First-principles data

IST [Immm, #71] / the bands' velocities (r2SCAN, with PBEsol's spin-orbit correction) / plasma frequency (r2SCAN, with any SOC correction): 5.66 eV
Ba2AuInO4 [P4/mmm] / G0W0 with spin-orbit coupling / computed VBM–CBM gap: 3.26 eV
CuKSe3Zr [Cmcm, #63], temperature: 300 / Boltzmann equation in PET-MAD, on a structure that the potential relaxed and DFT didn't / off-diagonal share of the lattice thermal conductivity at 300 K in an MLIP-based BTE calculation: 10.09 % / 4ph share of the total scattering rate of heat-carrying phonons at 300 K (phonon BTE with an ML potential): 12.7 % / cutoff MFP giving half of the total lattice thermal conductivity at 300 K by the BTE with a machine-learned force field: 10.7 nm / κ_lat (a axis, 300 K, MLIP-BTE): 2.43 W m-1 K-1 / κ_lat along the b axis at 300 K from the phonon Boltzmann equation with a machine-learned potential: 0.53 W m-1 K-1 / c-axis lattice thermal conductivity at 300 K from the Boltzmann transport equation with a machine-learned potential: 2.40 W m-1 K-1
Hf2Mn3Ta [P-3m1, #164] / DFT (r2SCAN) / theoretical density: 12.87 g/cc / energy above the convex hull of competing phases: 141 meV/atom / crystal binding energy relative to isolated atoms: 5.07 eV atom⁻¹ / electronic density of states at the Fermi level N(EF): 0.84 per eV per atom
Sr12Al14O33 [P1] / hybrid DFT (HSE06) / formation enthalpy: -3.11 eV atom⁻¹
CdN2Si [Pna21, #33] / r2SCAN+D4 / computed VBM–CBM gap: 2.05 eV
Mg3N4Re [Pmn21, #31] / DFT (r2SCAN) / theoretical density: 5.09 g/cc / crystal binding energy relative to isolated atoms: 4.75 eV atom⁻¹
tetragonal thallium indium ditelluride / a fit to the RPA's screening (on r2SCAN's bands) / screening wave vector: 1.16 Å⁻¹